Calculated properties

[PBEsol+SOC] AlCo3 (space group P-6m2): electronic density of states near the Fermi level (within about 0.2 eV) = 0.774 states/eV per atom, maximum local spin moment = 1.613 μB, maximum absolute m_orb over all atomic sites = 0.058 μB
[PET-OMAD-S+D3(BJ) (machine-learned potential)] HgCu2GeTe2S2 (space group Pmn21): shear sound speed (polycrystalline) = 1.756 km/s, elastic-constant Debye temperature T_D = 207.7 K